{"compound": "LiLuC2O6", "space_group": "R-3", "system": "+1.6% [0001] uniaxial strain", "method": "MACE-MPA-0 (machine-learned potential)", "average volume per atom [A^3/atom]": 10.8}
{"compound": "AgCu2Sn2", "space_group": "P-6m2", "method": "PET-OMat-S (machine-learned potential)", "enthalpy of formation [eV/atom]": 0.18}
{"compound": "TiSnPtS6", "space_group": "R3", "method": "rVV10", "orientationally averaged effective hole mass (harmonic average) [m₀]": 0.954}
{"compound": "AgBSe2", "space_group": "C2/m", "method": "PBEsol", "density of states within about 0.4 eV of the Fermi energy [states/eV per atom]": 0.283, "modulus of rigidity (Hill average) [GPa]": 19.69, "aggregate Young's modulus Y (VRH) [GPa]": 52.09, "highest Γ-point phonon frequency of the simulation cell [cm^-1]": 995.5, "VRH Poisson's ratio": 0.323, "polycrystalline longitudinal elastic wave velocity vl [km/s]": 3.589}
{"compound": "Gd6Ga2CO", "space_group": "Fm-3m", "method": "r2SCAN", "average volume per atom [A^3/atom]": 22.6}
{"compound": "Mo2RuIr5Al4", "space_group": "I4/mmm", "system": "-1.6% [100] uniaxial strain", "method": "r2SCAN", "density of states within about 0.4 eV of the Fermi energy [states/eV per atom]": 0.290, "elastic strain energy [meV/atom]": 4.160, "σ (uniaxial, tension positive) [GPa]": -6.000}
{"compound": "Ta3W4Ru", "space_group": "Pmm2", "method": "PET-OMAD-S (machine-learned potential)", "remark": "without LO-TO splitting", "highest Γ-point phonon frequency [cm^-1]": 254}
{"compound": "ZrNbGa2Sb2", "space_group": "P4mm", "method": "PBEsol", "K0 [GPa]": 112}
{"compound": "Mo2Ru", "space_group": "I4/mmm", "system": "constrained to the Ta2Ru lattice", "method": "PBEsol", "density of states within about 0.2 eV of the Fermi energy [states/eV per atom]": 1.347, "average band velocity magnitude at EF [10⁵ m/s]": 3.784, "direction-averaged ωp [eV]": 6.530, "basal-plane Drude plasma energy ħω_p [eV]": 6.832, "ħω_p,c [eV]": 5.880, "directionally averaged resistivity–mean free path product [10⁻¹⁶ Ω m²]": 5.435}
{"compound": "ZnPbHgSnS4", "space_group": "Pmm2", "method": "HSE06", "enthalpy of formation [eV/atom]": -0.36}
{"compound": "LuOBr", "space_group": "P4/nmm", "method": "HSE06", "computed energy band gap [eV]": 5.60}
{"compound": "1T-PdSe2", "space_group": "P-3m1", "system": "under 20 GPa", "method": "r2SCAN", "density of states within about 0.2 eV of the Fermi energy [states/eV per atom]": 0.387, "average band velocity magnitude at EF [10⁵ m/s]": 6.685}
{"compound": "Ti4NiPt3Ge4", "space_group": "P-43m", "method": "PBEsol", "density [g/cm^3]": 9.372, "nearest-neighbor distance averaged over all atoms [Å]": 2.481, "a-axis lattice constant [Å]": 5.843, "mean nearest-neighbour (NN) distance of platinum for a coordination number of 8 [Å]": 2.556, "mean nearest-neighbour (NN) distance of nickel for a coordination number of 8 [Å]": 2.456}
{"compound": "hexagonal GaTe", "system": "+2.4% [1-100] uniaxial strain", "method": "LDA", "lowest ω_opt(Γ) (< 0 if imaginary) [cm^-1]": 19.13}
{"compound": "Cd5SSeTe3", "space_group": "R3m", "method": "MACE-MPA-0 (machine-learned potential)", "K0 [GPa]": 37}
{"compound": "HgIn4As4S", "space_group": "R3m", "method": "r2SCAN", "a-axis lattice constant [Å]": 4.305, "length of lattice vector c [Å]": 52.51, "density [g/cm^3]": 5.862, "nearest-neighbor distance averaged over all atoms [Å]": 2.594}
{"compound": "MgPbF6", "space_group": "Fm-3m", "method": "mBEEF", "me* [m₀]": 0.66}
{"compound": "TaNb2N3", "space_group": "Amm2", "method": "HSE06", "density of states within about 0.2 eV of the Fermi energy [states/eV per atom]": 0.026}
{"compound": "Mg3ZrAg4", "space_group": "P4/mmm", "method": "r2SCAN", "phonon-limited in-plane resistivity ρab at 300 K [μΩ cm]": 28.31, "phonon contribution to the c-axis resistivity at 300 K [μΩ cm]": 20.73, "λ": 0.425, "conduction-electron mean free path at 300 K [nm]": 6.225}
{"compound": "CsRb3As4H4", "space_group": "P1", "method": "PBEsol", "remark": "doubtful: it relaxed to a cell whose proportions differ from the given one's by over 8%", "enthalpy of formation [eV/atom]": -0.28}
{"compound": "AuBS2", "space_group": "P2_1", "method": "PBEsol", "remark": "doubtful", "mean high-frequency relative permittivity": 11.06, "isotropically averaged refractive index n(λ → ∞)": 3.325}
{"compound": "HfCuGeSi", "space_group": "P4/nmm", "method": "SevenNet-l3i5 (machine-learned potential)", "remark": "without LO-TO splitting", "highest Γ-point phonon frequency [cm^-1]": 318}
{"compound": "Sc5Co4Fe", "space_group": "P4/mmm", "method": "r2SCAN+rVV10", "density of states within about 0.2 eV of the Fermi energy [states/eV per atom]": 0.529, "spin polarization near EF [%]": -9.66, "maximum local spin moment [Bohr magnetons]": 2.747}
{"compound": "Ca4AsSeSCl", "space_group": "I-4m2", "method": "B3LYP", "computed energy band gap [eV]": 2.66}
{"compound": "W4Si3Ge5", "space_group": "Imm2", "system": "at 5 GPa", "method": "r2SCAN+SOC", "computed energy band gap [eV]": 0.00}
{"compound": "AlN", "space_group": "Fm-3m", "method": "HSE06+BSE", "index of refraction at 589 nm (excitons included)": 2.391, "experiment": "AlN (wurtzite, P63mc): refractive index 2.15 (300 K, infrared)"}
{"compound": "GaBP2", "space_group": "P-4m2", "system": "+1.6% [100] uniaxial strain, lateral dimensions fixed", "method": "HSE06", "computed lowest direct bandgap [eV]": 1.378}
{"compound": "BaGa", "space_group": "Cmcm", "method": "PBEsol", "density of states within about 0.2 eV of the Fermi energy [states/eV per atom]": 1.083, "average band velocity magnitude at EF [10⁵ m/s]": 2.998, "direction-averaged ωp [eV]": 3.140, "directionally averaged resistivity–mean free path product [10⁻¹⁶ Ω m²]": 17.39}
{"compound": "PbSnSSe", "space_group": "P2/m", "method": "r2SCAN", "lowest ω_opt(Γ) (< 0 if imaginary) [cm^-1]": -86.17}
{"compound": "CuNiGe3O8", "space_group": "Cm", "system": "-2.25% equibiaxial strain in (100), other strain components zero", "method": "HISS", "maximum local spin moment [Bohr magnetons]": 1.749, "elastic strain energy [meV/atom]": 18.34, "average in-plane stress (tensile positive) [GPa]": -13.57}
{"compound": "Pb2HfNbO6", "space_group": "R3m", "method": "HSE03", "remark": "doubtful: a missing or small moment may come from starting with too little spin, or none", "density of states within about 0.2 eV of the Fermi energy [states/eV per atom]": 0.422}
{"compound": "CaLuZn4", "space_group": "F-43m", "method": "PET-OMat-S (machine-learned potential)", "enthalpy of formation [eV/atom]": -0.27}